Relaxed structures from a DFT study of these cases:
- bulk polar (Pca21) Hf0.5Zr0.5O2; ordered alloy, stress-free
- bulk fcc Rh; stress-free
- a shorted capacitor of polar (Pca21) Hf0.5Zr0.5O2 (111) between Rh(111) electrodes; 6 cation planes thick, ordered alloy, fcc Rh strained to fit the film, abrupt single-domain model

They can include metastable forms, forms that only their symmetry keeps from distorting, and reference structures, such as a clean host or a free molecule. Many lattices were held, and may come from another functional. Learned potentials proposed many of the starting structures, and made any amorphous part.

A periodic stack of film and electrode (12 Hf, 52 O, 35 Rh and 12 Zr atoms), relaxed in r2SCAN+rVV10 with its third lattice vector free:
111
Lattice="-3.4862 6.227 0 -7.2698 0 0 0.9188 -1.4786 29.7711" pbc="T T T"
Hf -8.92 3.25 0.165
O -3.463 2.021 0.477
O -9.006 5.385 0.922
O -6.917 2.982 0.959
O -0.616 0.419 1.694
O -4.559 3.781 1.902
O -3.297 0.012 2.057
O -1.832 3.219 2.264
O -5.444 1.191 2.738
Hf -3.523 2.057 2.756
Zr -7.257 2.111 2.898
Zr -8.645 5.293 3.003
Hf -5.137 5.365 3.085
O -6.9 4.128 3.489
O -1.739 1.217 3.796
O -3.199 5.131 3.863
O -4.084 2.562 4.616
O -8.034 5.877 4.934
O -6.802 2.131 5.048
O -5.32 5.343 5.208
O -8.936 3.322 5.639
Hf -6.988 4.16 5.733
Zr -3.48 4.231 5.845
Zr -1.382 1.186 5.929
Hf -5.138 1.268 6.031
O -6.906 0.017 6.431
O -5.209 3.342 6.746
O -3.194 1.048 6.817
O -7.566 4.667 7.589
O -8.039 1.773 7.869
O -3.016 4.247 7.99
O -5.324 1.236 8.149
O -5.155 5.441 8.583
Hf -6.994 0.053 8.674
Zr -3.485 0.124 8.798
Zr -4.866 3.307 8.876
Hf -8.624 3.388 8.983
O -3.127 2.136 9.384
O -8.706 5.465 9.701
O -6.679 3.162 9.773
O -0.307 0.565 10.533
O -4.259 3.898 10.801
O -3.016 0.127 10.943
O -8.805 3.357 11.102
O -5.155 1.325 11.539
Hf -3.212 2.177 11.617
Zr -6.973 2.236 11.735
Zr -8.36 5.427 11.844
Hf -4.831 5.499 11.934
O -6.606 4.247 12.372
O -1.444 1.37 12.657
O -10.167 5.275 12.715
O -3.826 2.749 13.428
O -4.258 -0.225 13.774
O -6.533 2.244 13.872
O -5.031 5.495 14.044
O -8.608 3.508 14.625
Hf -6.684 4.271 14.552
Zr -3.242 4.357 14.745
Zr -1.074 1.285 14.764
Hf -4.825 1.41 14.849
O -6.613 0.107 15.314
O -2.888 1.288 15.496
O -5.027 3.495 15.55
O -7.18 4.767 16.766
O -7.891 1.893 16.887
O -2.813 3.899 16.916
O -4.888 1.409 16.997
Rh -8.379 3.543 17.937
Rh -4.269 -0.046 18.176
Rh -6.399 1.673 18.236
Rh -3.796 2.644 18.207
Rh -5.763 4.449 18.213
Rh -1.699 0.82 18.253
Rh -3.214 5.292 18.286
Rh -2.767 -0.325 20.366
Rh -7.429 0.542 20.402
Rh -4.816 1.425 20.358
Rh -2.199 2.369 20.384
Rh -6.866 3.214 20.389
Rh -4.268 4.112 20.391
Rh -8.868 4.996 20.389
Rh -3.251 1.156 22.536
Rh -1.225 -0.611 22.555
Rh -5.902 0.27 22.555
Rh -7.916 2.078 22.579
Rh -5.289 2.958 22.553
Rh -2.679 3.826 22.572
Rh -7.352 4.714 22.558
Rh -4.313 0.005 24.647
Rh -1.685 0.888 24.74
Rh -6.382 1.744 24.711
Rh -3.741 2.665 24.727
Rh -5.775 4.438 24.729
Rh 0.323 -0.922 24.763
Rh -8.411 3.559 24.754
Rh -2.776 -0.284 26.816
Rh -4.776 1.486 26.796
Rh -6.848 3.241 26.794
Rh -5.329 -1.119 26.88
Rh -7.434 0.55 26.881
Rh -2.231 2.383 26.911
Rh -4.285 4.109 26.967
O -6.871 3.003 28.742
O -0.129 0.158 28.894
O -4.676 -0.377 29.004
O -2.343 2.726 28.992
O -4.52 3.873 29.3
Hf -2.584 4.73 29.621
Zr -4.249 1.718 29.7
Zr -6.405 4.746 29.737

A periodic stack of film and electrode (12 Hf, 52 O, 35 Rh and 12 Zr atoms), relaxed in r2SCAN+rVV10 with its third lattice vector free:
111
Lattice="-3.4862 6.227 0 -7.2698 0 0 2.8502 2.0873 29.7479" pbc="T T T"
Hf -1.829 3.268 0.068
O -3.501 2.153 0.615
O -7.118 2.587 0.732
O -8.549 5.21 0.727
O -0.437 0.186 1.76
O -4.885 3.61 2.059
O -6.711 6.337 2.109
O -1.89 3.233 2.188
O -5.46 1.132 2.759
Zr -7.252 2.115 2.788
Hf -3.538 2.079 2.775
Zr -8.681 5.291 2.844
Hf -5.14 5.344 3.053
O -7.035 4.126 3.457
O -1.652 1.263 3.782
O -3.196 4.957 3.859
O -4.056 2.466 4.69
O -8.122 5.821 4.942
O -6.798 2.145 5.055
O -5.355 5.33 5.161
Hf -7.035 4.159 5.676
O -1.688 3.274 5.756
Zr -3.492 4.21 5.801
Zr -1.396 1.178 5.879
Hf -5.159 1.235 5.995
O -3.185 6.23 6.438
O -3.202 0.967 6.83
O -5.212 3.355 6.752
O -7.561 4.621 7.607
O -0.817 1.721 7.918
O -3.034 4.245 8.019
O -5.352 1.218 8.134
O -5.173 5.412 8.646
Hf -3.235 6.264 8.647
Zr -6.979 6.331 8.747
Zr -4.889 3.293 8.831
Hf -1.367 3.37 8.938
O -3.171 2.121 9.397
O -8.705 5.466 9.713
O -6.69 3.116 9.797
O -3.796 6.746 10.57
O -4.277 3.884 10.822
O -6.513 6.333 10.968
O -1.553 3.346 11.097
O -5.172 1.293 11.599
Hf -3.231 2.159 11.571
Zr 0.273 2.204 11.691
Zr -8.359 5.402 11.794
Hf -4.833 5.475 11.928
O -6.609 4.224 12.39
O -1.481 1.365 12.684
O -2.883 5.299 12.781
O -3.886 2.791 13.379
O -7.671 6.002 13.779
O -6.582 2.201 13.871
O -5.017 5.504 14.119
Hf -6.705 4.263 14.521
O -1.338 3.519 14.567
Zr -3.228 4.288 14.699
Zr -1.056 1.288 14.757
Hf -4.87 1.373 14.752
O -2.742 6.359 15.34
O -2.951 1.619 15.455
O -5.033 3.399 15.493
Rh -7.287 4.92 17.443
Rh -2.082 6.681 17.35
Rh -3.163 1.372 17.457
Rh -0.584 2.294 17.486
Rh -5.255 3.179 17.485
Rh -2.593 4.062 17.533
Rh -4.654 5.82 17.511
Rh -7.777 6.442 19.55
Rh 0.973 1.968 19.591
Rh -3.691 2.862 19.602
Rh -5.739 4.644 19.612
Rh -3.111 5.539 19.645
Rh -5.132 7.331 19.637
Rh -1.057 3.765 19.678
Rh -4.74 1.689 21.738
Rh -2.145 2.581 21.793
Rh 0.496 3.486 21.799
Rh -4.174 4.362 21.784
Rh -1.549 5.28 21.771
Rh -6.218 6.137 21.762
Rh -3.584 7.019 21.801
Rh -5.249 3.202 23.937
Rh -2.614 4.073 23.933
Rh -0.595 2.294 23.979
Rh 0.001 4.972 23.969
Rh -4.638 5.874 23.952
Rh -2.015 6.763 23.975
Rh -6.69 7.629 23.971
Rh -3.646 2.927 26.083
Rh -1.07 3.765 26.135
Rh -5.741 4.688 26.13
Rh -3.069 5.62 26.118
Rh 0.935 2.051 26.152
Rh -5.119 7.343 26.179
Rh -0.452 6.444 26.367
O -4.149 4.44 27.275
O -0.629 2.324 27.419
O -1.602 5.211 27.436
O -0.948 8.071 27.382
O -6.108 6.097 27.556
O -2.588 3.214 29.063
O 1.206 3.356 29.123
O -3.271 6.903 29.153
Hf -4.373 2.365 29.54
O -0.641 6.561 29.512
Zr -0.762 2.305 29.63
Zr -2.373 5.272 29.696
